Calculated properties

formula, space group, system, method, result
TaSnO3, C2, -, r²SCAN, unit cell dimension a 5.292 Å; b-axis lattice constant 9.215 Å; length of lattice vector c 7.056 Å
V3MgO4F4, Pm, -, r²SCAN, unit cell dimension a 4.729 Å; b-axis lattice constant 3.011 Å; length of lattice vector c 9.650 Å
La2Zr2O7, Fd-3m, "Te substituting for Zr, 1 in 8", HSE, unit cell dimension a 10.82 Å; mean distance between the dopant and its 6 nearest neighbours 2.186 Å; lattice volume change on a per-atom basis 0.990 %
Al2Co3Nb, P4/mmm, "Ga_Al, site fraction 1/8", r²SCAN, unit cell dimension a 2.780 Å; length of lattice vector c 9.424 Å; mean distance between the dopant and its 8 nearest neighbours 2.439 Å; lattice volume change on a per-atom basis 0.138 %
Pd2RuTa, P4/mmm, "Zr_Ta, site fraction 1/8", r²SCAN, unit cell dimension a 3.839 Å; length of lattice vector c 4.068 Å; mean distance between the dopant and its 12 nearest neighbours 2.808 Å; lattice volume change on a per-atom basis 0.658 %
beta-SeO2, Pmc2_1, -, r2SCAN+D3(BJ), unit cell dimension a 5.088 Å; b-axis lattice constant 4.498 Å; length of lattice vector c 7.425 Å
TlPd2Se3, P-3m1, -, r²SCAN, unit cell dimension a 7.414 Å
Fe13Ge3, Pm-3m, "Al substituting for Ge, 1 in 6", r²SCAN, unit cell dimension a 5.770 Å; mean distance between the dopant and its 8 nearest neighbours 2.520 Å; lattice volume change on a per-atom basis 0.054 %
NiB, C2/c, "Al_B, site fraction 1/16", r²SCAN, unit cell dimension a 4.197 Å; b-axis lattice constant 4.197 Å; length of lattice vector c 7.754 Å; mean distance between the dopant and its 2 nearest neighbours 2.102 Å; lattice volume change on a per-atom basis 3.844 %
Ni5SrP2, Immm, -, r²SCAN, unit cell dimension a 3.680 Å; b-axis lattice constant 6.444 Å; length of lattice vector c 9.169 Å; volumetric mass density 6.767 g/cm³; ⟨d_NN⟩ 2.302 Å; min. internuclear distance 2.164 Å
Zn3BPO7, Cm, "Cd substituting for Zn (site 1 of 3), 1 in 12", HSE, unit cell dimension a 9.751 Å; b-axis lattice constant 12.94 Å; length of lattice vector c 4.948 Å; mean distance between the dopant and its 5 nearest neighbours 2.255 Å; lattice volume change on a per-atom basis 1.222 %
MgCu2-type Al2Sc, -, "Y_Sc, site fraction 1/8", r²SCAN, unit cell dimension a 7.595 Å; mean distance between the dopant and its 16 nearest neighbours 3.207 Å; lattice volume change on a per-atom basis 1.576 %
orthorhombic SiSe2, Ibam, "Pt_Si, site fraction 1/12", r2SCAN+D3(BJ), unit cell dimension a 5.898 Å; b-axis lattice constant 9.613 Å; length of lattice vector c 5.971 Å; mean distance between the dopant and its 4 nearest neighbours 2.383 Å; lattice volume change on a per-atom basis 0.633 %
SnNi2BaSb, P4/nmm, -, r²SCAN, unit cell dimension a 4.549 Å; length of lattice vector c 10.57 Å; volumetric mass density 7.518 g/cm³; ⟨d_NN⟩ 2.781 Å; min. internuclear distance 2.600 Å
ordered Ga0.625Al0.375Sb, Cmm2, -, r²SCAN, unit cell dimension a 8.707 Å; b-axis lattice constant 8.707 Å; length of lattice vector c 12.27 Å
ZnCuNiSr, R3m, "Cd_Zn, site fraction 1/8", r²SCAN, unit cell dimension a 4.218 Å; length of lattice vector c 15.70 Å; mean distance between the dopant and its 6 nearest neighbours 2.540 Å; lattice volume change on a per-atom basis 1.448 %